- LiBeIrCu (F-43m), Pt substituting for Cu, 1 in 8: DFT-r2SCAN lattice constant a 5.570 Å, mean distance from the doped site to its 8 nearest neighbours 2.410 Å, change in volume per atom 1.090 %
- wolframite TaInO4, V_Ta× center, 24-atom cell: rSCAN net spin moment of the cell 5 μB, largest spin moment on one atom 0.586 μB